Simulation summary

Experimentally, MgO (rocksalt, Fm-3m) has a band gap of 7.77 eV (300 K). With vdW-DF2, we obtain for B3 MgO a computed VBM–CBM gap of 3.48 eV.

With GLLB-SC, we obtain for CaO2 [I4/mmm] a computed VBM–CBM gap of 5.37 eV.

Calculations on NaNbWO6 [R3] with mBJ yield a computed VBM–CBM gap of 3.07 eV.

Calculations on ordered Ti0.5Hf0.5C [R3m] with TPSS yield a computed VBM–CBM gap of 0.33 eV.